Simulation summary

| compound | symmetry | functional | calculated E_gap [eV] |
|---|---|---|---|
| trigonal CaAg2S2 | P-3m1 | HSE03 | 1.65 |